1. Fdd2 Sr3As4(010) on Pnma CsPbBr3(010): r2SCAN+rVV10 with HSE06 band edges valence offset (film less substrate) 0.755 eV, conduction offset (film less substrate) 0.219 eV
2. ZrS2/Mo0.25W0.75Te2 heterobilayer: HSE06 with r2SCAN's spin-orbit shift (remark: unreliable, as it has next to no gap) calculated lower sheet's gap 1.22 eV, calculated upper sheet's gap 1.98 eV